reduced-density amorphous InGaZnO4 (ρ = 4.75 g cm⁻³), O atom (neighbours Zn at 1.92 Å (which has 3 O), Zn at 2.02 Å (4 O), Zn at 2.11 Å (4 O), In at 2.12 Å (5 O); 3.0 Å from the defect) at an O vacancy holding one H (charge +1; as H on metal; the missing O was bonded to 1 Ga and 2 Zn; nearest metals Ga at 1.8 Å, Zn at 2.1 Å, Zn at 2.8 Å, In at 3.1 Å and Ga at 3.7 Å); DFT (r2SCAN) (remark: not checked against measurements; a learned potential made the glass; without the cell's charged background, about 0.2 eV higher per unit of positive charge; with the core hole its sign may differ); initial-state O 1s core-level binding energy shift relative to the O average in the defect-free film 0.48 eV; initial-state O 1s core-level binding energy shift relative to the same atom in the defect-free structure 0.45 eV